{"compound": "LiFeAs2O7", "space_group": "C2", "system": "Si substituting for As, 1 in 6", "method": "DFT-PBEsol", "lattice constant a [Å]": 6.655, "lattice constant b [Å]": 8.187, "lattice constant c [Å]": 4.743, "mean distance from the doped site to its 4 nearest neighbours [Å]": 1.641, "change in volume per atom [%]": -3.169}